Within BEEF-vdW on rev-vdW-DF2 geometries, an ordered monolayer of the carboxylic acid C12H24O3 (R-COOH → RCOO* + ½ H2, R = 11-hydroxyundecyl) on clean (110) facet of NiAl (3.46 molecules per nm², 2 per cell) (remark: this kind of calculation missed its lab check; such changes were mostly too negative) is found to have an overlayer-induced change in work function ΔW of -1.69 eV. the first transition state in the aqueous cleavage of the Si-O bond of Si(C(CH3)3)(CH3)2-OSiH3 (a cluster model of a silylated oxide or low-k film) by OH⁻ (3 further explicit waters, etchant at 1 mol/L, associative path; at this point: Si-O forms) was studied in ωB97M-V/SMD//B3LYP-D4, where its Wiberg bond index of the Si–O bond to the leaving group equals 0.57, its central Si atomic charge (IAO) equals 1.49 e, its partial charge on the leaving oxygen from intrinsic atomic orbital analysis equals -1.03 e and its Si-O Wiberg bond order (forming bond) equals 0.21. The reaction Al-N + CH3OH → Al-OCH3 + H-N of one molecule with one Al-N bond in amorphous AlN (at one 1.86 Å bond picked for a low transition state, with the attacked Al bonded to 4 N, and the leaving N to 4 Al at angles of 86°, 107° and 162° to the bond) was studied in r2SCAN+rVV10 (remark: this method missed its lab check on reaction energies; a learned potential made the glass; other bonds change too; the search is unsure in glasses with a metal; the molecule falls apart with no barrier; the attacked bond doesn't fully break), where its Gibbs free energy of reaction at 25 °C with each gas at 1 bar equals 2.42 eV, its Gibbs free energy of reaction at 400 °C with each gas at 1 bar equals 3.20 eV and its Gibbs free energy of reaction at 900 °C with each gas at 1 bar equals 4.21 eV. An S atom (bonded to H and C, and to Zn of the surface) of intact adsorbed EtSH on bare zinc-blende ZnS(110) (coverage 0.82 per nm²) was studied in HSE06 ΔSCF on r2SCAN+rVV10 geometries (remark: its lab check passed, but had no case like this), where its BE(S 2p3/2) relative to E_vac of the surface prior to adsorption (single-line experimental calibration) equals 169.17 eV and its ΔEB(S 2p3/2) relative to the substrate line equals 2.12 eV. Within harmonic transition-state theory on rev-vdW-DF2, the reaction Ti(CH3CH(CH3)O)2* → Ti(CH3CH(CH2)O)(CH3CH(CH3)O)* + H* on Si/Ti-terminated Ti5Si3(0001) (remark: this method missed its lab check on barriers; the program warned about an electronic state) is found to have a log10(kf/s⁻¹) at 200 °C of 8.2, a log10(kf/s⁻¹) at 300 °C of 8.9, a log10(kf/s⁻¹) at 400 °C of 9.3 and a base-10 logarithm of the per-site reverse rate constant in s⁻¹ at 300 °C and unit coverages of -4.9. Within r2SCAN+rVV10, the band of the O-H stretch of weakly hydrogen-bonded OH bonded to Ga (the higher in wavenumber of 2 such; one mode per cell) on GaN(0001), with OH on three in four of the top Ga atoms and H2O on the rest (1.0 nm² cell) (remark: the slab has an unscreened polarization field) is found to have a harmonic frequency of 3778 cm⁻¹ and a harmonic band position after H → D exchange of 2750 cm⁻¹. Within ωB97X-D3(BJ), the reaction of SnCl2I2 with HI to form SnClI3 and HCl in the gas phase is found to have a newly formed Sn–I bond distance in product 1 of 2.61 angstrom, a Mayer bond order of the new Sn-I bond in the first product of 1.09, a partial atomic charge (Hirshfeld) on Sn in product 1 of 0.35 e, a length of the newly formed H–Cl bond in the second product of 1.28 angstrom and a BO_Mayer(H–Cl) of the new bond in product 2 of 0.99. the reaction Al(CH3CH(CH2)CH3)3* → Al(CH3CH(CH2)CH3)2* + CH3CH(CH2)CH3* on Al/Sc-terminated Al3Sc(111) precovered with 2.0 acac per nm² (2.03 nm² cell, acac: acetylacetonate) was studied in rev-vdW-DF2 (remark: this method missed its lab check on clean surfaces' barriers; the layer rearranges into a higher form than its reference, and a lower one may exist), where its ETS − EIS, with the adsorbed reactant as initial state equals 0.39 eV and its saddle-point energy with respect to the gaseous reactant equals -0.56 eV. An isolated 1.88 nm thick (001) slab of IrSi in Pnma (24 atomic layers, both faces Si-terminated and cut 0.89 Å above the next Ir layer, 300 K, current along [010], by projection on atomic spheres) was studied in r2SCAN, where its fraction of the ballistic conductance carried by layer 7 from the top (Ir) equals 8.2 %, its fraction of the ballistic conductance carried by layer 8 from the top (Si) equals 0.6 %, its fraction of the ballistic conductance carried by layer 9 from the top (Si) equals 0.5 %, its fraction of the ballistic conductance carried by layer 10 from the top (Ir) equals 5.9 %, its fraction of the ballistic conductance carried by layer 11 from the top (Ir) equals 6.6 % and its fraction of the ballistic conductance carried by layer 12 from the top (Si) equals 0.4 %. A surface Hf atom (bonded to 6 O, and to S of the adsorbate; 2.0 Å below the adsorbate-free surface's top heavy atom) beside intact adsorbed EtSH on hydroxylated monoclinic HfO2(-111) slab carrying 2.3 terminal OH groups, 2.3 bridging OH groups and 2.3 H2O molecules per square nanometer of surface (coverage 0.76 per nm²) was studied in HSE06 ΔSCF on r2SCAN+rVV10 geometries (remark: its lab check passed, but had no case like this; less sure for a transition metal in a compound), where its ΔEB(Hf 4f7/2) relative to the substrate line equals 0.22 eV. The point defect Pt_Ga in cubic GaP (net spin 1 μB at charge 0 and 0 μB at charge -1) was studied in r2SCAN (remark: the spin is unsure; this method missed its lab check), where its trap level Et − Ev (0/-1) equals 0.74 eV and its trap depth Ec − Et (0/-1) equals 1.11 eV. Within rev-vdW-DF2, the band of the bend of OH bonded to three Ti (4 modes per cell) at the reacting site after the step O-H* + MoO2Cl2 → O-MoO2Cl* + HCl on TiN(111) with a full layer of O on the sites of the next N layer and H on one O in three (0.9 nm² cell) (remark: not checked against measurements; an idealized termination; the product may have lower forms) is found to have an out-of-plane IR intensity per cell of 13 km/mol. Al diffusion along the Σ19 (116)[1-10] symmetric tilt grain boundary in bcc Mo was studied in r2SCAN (remark: this method missed its lab check; may depend on the cell's width; a lower path may exist), where its Ea along [33-1], with any defect formation energy included equals 3.52 eV, its minimum activation energy over directions, referenced to bulk diffusion equals -2.93 eV and its segregation-corrected activation energy difference, Qgb + E_seg − Q_bulk (easiest direction) equals -3.60 eV. thermal ALD of Mo5Si3 on Si-terminated Mo5Si3(110) from MoO2Br2, then SiH3N(CH3)2 (doses: 10 Pa for 2 s then 100 Pa for 10 s, with 5 s purges) was studied in a mean-field microkinetic model on rev-vdW-DF2 (worse than guessing on published processes) (remark: this model missed its lab check; some by-products' volatility is assumed; saturation is unsure, as dense layers rebuild the surface; no growth of Mo5Si3, with solid C favoured; that may be false, as this functional puts deposition too far uphill), where its net number of Mo atoms deposited per unit area per cycle at 200 °C equals 0.00 atoms/nm² and its net number of Si atoms deposited per unit area per cycle at 200 °C equals 0.00 atoms/nm². Y_B–V_B in cubic BN (in the lowest form on its migration path) was studied in PBEsol (remark: not checked against measurements), where its lowest eigenvalue of the elastic dipole tensor in charge state -3, with the Fermi level at the VBM (positive for lattice expansion) equals 22.9 eV, its second-largest principal value of the elastic dipole tensor Pij at q = -3 with the Fermi level at the valence band edge (positive sign for expansion) equals 53.9 eV and its highest principal component of the elastic dipole tensor, P_max (charge state -3, Fermi level at the valence band maximum, positive for expansion of the host) equals 64.9 eV. Within DD-r2SCAN, the point defect Co_La in hexagonal La2O3 in P-3m1 (net spin 3 μB at charge -1 and 2 μB at charge -2, in a metastable form at charge -2) (remark: it has rearranged away from the named sites; such values missed their lab check) is found to have a reorganization energy in charge state -1, from the optimized geometry of charge state -2 of 1.73 eV.